Simulation summary

a mean-field microkinetic model on r2SCAN+rVV10//rev-vdW-DF2 (worse than guessing on published processes) predicts that the HfN film grown by thermal ALD from sequential HfBr4 and (CH3)3CNH2 exposures, in that order, on Hf/N-terminated HfN(100) (doses: 10 Pa for 2 s then 100 Pa for 10 s, with 5 s purges) (remark: this model missed its lab check; the model lacks some of a nitride's states, so a lack of growth may be false; no growth of HfN; that may be false, as this functional puts deposition too far uphill) has a net Hf GPC at 100 °C of 0.00 atoms/nm², a net N GPC at 100 °C of 0.00 atoms/nm², a net Hf GPC at 200 °C of 0.00 atoms/nm², a net N GPC at 200 °C of 0.00 atoms/nm², a net Hf GPC at 300 °C of 0.00 atoms/nm² and a net N GPC at 300 °C of 0.00 atoms/nm².